Si27C18O45H54 model of organosilicate glass (SiCOH) with a methyl-to-silicon ratio of 2:3, one He atom, site of lowest insertion energy in one supercell, nearest atom of the unperturbed glass 2.83 Å from its center, tightest contact He–H 2.83 Å; rev-vdW-DF2 on r2SCAN+rVV10 geometries (remark: not checked against measurements; the glass is a bond-switching model); incorporation energy E_inc (free-gas reference, negative means bound) -0.06 eV
titanium disilicide [No. 70], B bound to the Si vacancy, 3 Si and 3 Ti around B, counting Si vacancy formation relative to pure Si, B chemical potential set by its α-rhombohedral phase; r2SCAN (remark: not checked against measurements); energy of solution ΔE_sol (ZPE not included) 1.79 eV
amorphous SiOₓ with x = 1.75 (modelled as Si40O70), one Ar atom, at one cell's lowest site, centred 3.2 Å from the nearest atom of the undisturbed glass, closest contact Ar to O 3.25 Å; r2SCAN+rVV10 (remark: not checked against measurements; the glass is a bond-switching model); incorporation energy E_inc (free-gas reference, negative means bound) -0.30 eV; zero-point energy correction to the solution energy 0.01 eV
silicon-rich hydrogenated amorphous silicon nitride (SiN:H) with 13% H (modelled as Si52N56H16), one H2O molecule, at one cell's lowest site, centred 1.98 Å from the nearest atom of the undisturbed glass, closest contact H to H 1.79 Å; r2SCAN+rVV10 (remark: not checked against measurements; the glass is a bond-switching model; for the intact gas, which may also react with the glass); incorporation energy E_inc (free-gas reference, negative means bound) -0.33 eV; zero-point energy correction to the solution energy 0.11 eV
platinum dialuminide [No. 225], C bound to the Al vacancy, C next to 4 Al and 1 Pt, host Pt displaced off the lattice sites, including the vacancy's formation, C taken from CH4 with release of H2, removed Al referred to the pure element; PBEsol on rescaled r2SCAN geometries (remark: not checked against measurements); energy of solution ΔE_sol (ZPE not included) 5.37 eV; ZPE-corrected solution energy (ZPE from r2SCAN) 4.81 eV
interstitial K in a-SiCN:H with 39 at.% H, q = +1, E_F = E_g/2 above the VBM, average of the lowest-energy sites of all cells; HSE06 on r2SCAN geometries (remark: not checked against measurements; the glass is a bond-switching model; the glass settled further in some cells); solution energy referenced to the isolated K atom -1.54 eV
In_i in amorphous Al3O3N, q = +1, E_F = E_g/2 above the VBM, average of the lowest-energy sites of all cells; PBEsol on r2SCAN geometries (remark: not checked against measurements; a learned potential made the glass); E_sol vs. bulk In 1.32 eV; solution energy referenced to the isolated In atom -1.40 eV
organosilicate glass (SiCOH) with CH3/Si = 1 (Si22C22O33H66 model), one Ar atom, site of lowest insertion energy in one supercell, nearest atom of the unperturbed glass 2.87 Å from its center, tightest contact Ar–H 2.94 Å; r2SCAN+rVV10 (remark: not checked against measurements; the glass is a bond-switching model); incorporation energy E_inc (free-gas reference, negative means bound) -0.21 eV; zero-point energy correction to the solution energy 0.01 eV
titanium aluminum carbide Ti2AlC [No. 194], Ru_Al; optB86b-vdW on r2SCAN geometries (remark: not checked against measurements); Ru impurity formation energy, referenced to bulk Ru and bulk Al 1.39 eV
tantalum hemicarbide [No. 164], Cu_C; PBEsol on r2SCAN geometries (remark: not checked against measurements); solution energy of Cu relative to bulk Cu and diamond 5.87 eV
amorphous H12Si108 (a-Si:H, 10 at.% H), one CO molecule, site of lowest insertion energy in one supercell, nearest atom of the unperturbed glass 2.21 Å from its center, tightest contact C–H 2.39 Å; r2SCAN on r2SCAN+rVV10 geometries (remark: not checked against measurements; a learned potential made the glass; for the intact gas, which may also react with the glass); incorporation energy E_inc (free-gas reference, negative means bound) 0.30 eV
tantalum metal [No. 229], O at a vacancy trap site, vacancy creation plus O insertion from an O2 gas reservoir, O–Ta coordination number 5; PBEsol on rescaled r2SCAN geometries (remark: not checked against measurements); energy of solution ΔE_sol (ZPE not included) -1.63 eV; ZPE-corrected solution energy (ZPE from r2SCAN) -1.60 eV